## CaPtGe (P31m)
HSE06 results
density of states within about 0.4 eV of the Fermi energy: 0.340 states/eV per atom

## Zn₄CdMgO₆ (Pm), neutral O-site vacancy (site 6 of 6), pure-element reservoirs, 24-atom supercell
r2SCAN+D3(BJ)-ATM results
defect formation enthalpy ΔHf: 3.49 eV

## CuAgF₆(112̄0) slab (R3̄), t_film = 7.9 Å
r2SCAN results
valence band maximum below the vacuum level: 8.99 eV

## Al₄Rh₃ (C2/m)
PBEsol results
cell volume per atom: 14.6 Å3/atom

## Na2TiTeO6 (R3), neutral Te vacancy, 40-atom cell
HSE06 results
remark: doubtful
computed width of the largest electronic gap close to EF: 1.840 eV

## Cu₃SbS₄ (Pmn2₁), Pb on the Cu site (site 1 of 2), substitution level 1/12
r2SCAN results
density of states within about 0.4 eV of the Fermi energy: 0.351 states/eV per atom

## Ga₃Au₄Sr₂Ge (C222), In on the Ga site (4-fold site), substitution level 1/9
MACE-MPA-0 (machine-learned potential) results
ΔE_sub: 0.18 eV

## Mg₂SbAsTe₄Br₂ (Cm)
GAM results
ΔEf: -0.41 eV per atom

## Al₃B₂As₅ (Imm2)
PBEsol+D3 results
average electron effective mass: 0.29 m0

## NbTaC (P3m1)
MS-B86bl results
remark: doubtful
mean Fermi velocity ⟨vF⟩: 3.515 10⁵ m/s

## Hg₄CdMgS₆ (Cm)
PBEsol results
average electron effective mass: 0.05 m0

## SnPb₂MgSe₄ (C2/m)
r2SCAN+rVV10 results
cell volume per atom: 26.3 Å3/atom

## Al₄RhIr₃(100) slab (I4/mmm), t_film = 4.2 Å
r2SCAN results
density of states within about 0.2 eV of the Fermi energy: 0.648 states/eV per atom

## MnLiO₂ (Fddd), neutral Li antisite on the Mn site, supercell of 32 atoms
PBEsol results
computed energy gap between occupied and unoccupied states: 0.000 eV

## ScHfIr2 (I4/mmm), (100) surface, 4.4 Å film
HSE06 results
computed bandgap energy: 0.00 eV

## SnO(010) slab (P2₁2₁2₁), t_film = 5.4 Å
r2SCAN results
E_surf: 0.33 J m-2